DFT results

Q: What does DFT-r2SCAN give for a sheet of Hf3S4Se2?
A: The a is 3.682 Å, the cell length b is 19.11 Å, the average nearest-neighbor distance ⟨dNN⟩ is 2.564 Å, the thickness excluding van der Waals radii is 3.025 Å, the d_min(S–first shell) is 2.534 Å and the maximum distance from S to its first-shell neighbors is 2.553 Å.

Q: What does DFT-PBEsol give for the zirconium niobium nitride Zr6NbN7 in R-3m, rhombohedral (-1.5% equibiaxial strain in (0001))?
A: The a is 3.154 Å, the c is 55.53 Å, the density is 7.686 g/cc, the average nearest-neighbor distance ⟨dNN⟩ is 2.246 Å, the d_min(Nb–first shell) is 2.210 Å and the maximum distance from Nb to its first-shell neighbors is 2.210 Å.

Q: What does DFT-r2SCAN give for Si8CGe7 in C2, monoclinic?
A: The a is 12.02 Å, the cell length b is 5.386 Å, the c is 10.78 Å, the density is 3.963 g/cc, the average nearest-neighbor distance ⟨dNN⟩ is 2.242 Å and the conventional unit cell angle β is 116.5 °.

Q: What does PBE+U give for the lithium chromium manganese fluoride Li6Cr2MnF18 in P-3m1, trigonal?
A: The a is 8.663 Å and the c is 4.498 Å.

Task: estimate the DFT-PBE result for CoNiB2 in Pmn21 (-1.5% uniaxial strain along [100]).
Answer: a 2.939 Å, cell length b 5.468 Å, c 3.929 Å, density 7.323 g/cc, average nearest-neighbor distance ⟨dNN⟩ 1.951 Å and d_min(Co–first shell) 2.093 Å

Q: What does DFT-r2SCAN give for the potassium bismuth hafnium oxide KBiHf2O6 in Pmm2, orthorhombic?
A: The a is 4.081 Å, the cell length b is 8.276 Å, the c is 4.143 Å, the density is 8.320 g/cc, the average nearest-neighbor distance ⟨dNN⟩ is 2.139 Å and the d_min(Hf–first shell) is 1.986 Å.

Q: What does DFT-PBEsol give for the yttrium scandium aluminum nitride Y3Sc2Al3N8 in Cm, monoclinic?
A: The a is 20.78 Å, the cell length b is 3.173 Å, the c is 5.540 Å, the density is 5.025 g/cc, the average nearest-neighbor distance ⟨dNN⟩ is 2.177 Å and the conventional unit cell angle β is 96.06 °.

Q: What does DFT-PBEsol give for ordered PtGe0.375Si0.625 in Pm, monoclinic (+1% equibiaxial strain in (001))?
A: The a is 5.720 Å, the cell length b is 3.661 Å, the c is 11.89 Å, the density is 12.79 g/cc, the average nearest-neighbor distance ⟨dNN⟩ is 2.450 Å and the d_min(Ge–first shell) is 2.492 Å.

Q: What does DFT-r2SCAN give for ordered Hf0.5Zr0.5N in P-3m1, trigonal (under uniaxial strain of +0.75% in the [11-20] direction)?
A: The a is 3.162 Å, the c is 10.89 Å, the density is 10.44 g/cc, the average nearest-neighbor distance ⟨dNN⟩ is 2.265 Å, the d_min(N–first shell) is 2.253 Å and the maximum distance from N to its first-shell neighbors is 2.303 Å.

Task: estimate the r2SCAN+D3(BJ) result for BiAlSb2Te6 in R3m, rhombohedral.
Answer: a 4.224 Å, c 61.74 Å, density 6.502 g/cc, average nearest-neighbor distance ⟨dNN⟩ 2.967 Å, d_min(Al–first shell) 2.773 Å and maximum distance from Al to its first-shell neighbors 2.990 Å

Task: estimate the rVV10 result for Mn2SbPSe6 in R3 (+2.4% biaxial strain in the (0001) plane).
Answer: a 6.717 Å, c 19.09 Å, density 4.920 g/cc, average nearest-neighbor distance ⟨dNN⟩ 2.471 Å, d_min(Se–first shell) 2.320 Å and maximum distance from Se to its first-shell neighbors 2.775 Å

Q: What does DFT-PBE give for the lanthanum titanium tantalum oxide LaTiTaO6 in Pna2_1, orthorhombic?
A: The a is 11.10 Å, the cell length b is 5.475 Å, the c is 7.601 Å, the density is 6.668 g/cc, the average nearest-neighbor distance ⟨dNN⟩ is 1.986 Å and the d_min(O–first shell) is 1.863 Å.